{"compound": "TaW", "space_group": "R-3m", "method": "PET-OMat-S (machine-learned potential)", "energy relative to the Cmmm ordering [meV atom⁻¹]": -6.358}
{"compound": "Y3AlN4", "space_group": "I4/mmm", "system": "Immm order with 50% unlike pairs", "method": "PW91", "remark": "doubtful: it includes the strain energy of another functional's geometry", "energy relative to the Cmmm ordering [meV atom⁻¹]": 7.708}
{"compound": "MoNb", "space_group": "I4_1/amd", "method": "rev-vdW-DF2", "remark": "doubtful: it includes the strain energy of another functional's geometry", "energy relative to the Cmmm ordering [meV atom⁻¹]": 0.667}
{"compound": "O9TeW2", "space_group": "Imma", "system": "Imma-ordered, unlike-pair fraction 67%", "method": "LDA", "remark": "doubtful: it includes the strain energy of another functional's geometry", "energy relative to the Cmmm ordering [meV atom⁻¹]": -13.98}
{"compound": "TeSe3", "space_group": "P4/mmm", "method": "WC", "remark": "doubtful: it includes the strain energy of another functional's geometry", "energy relative to the Cmmm ordering [meV atom⁻¹]": 41.99}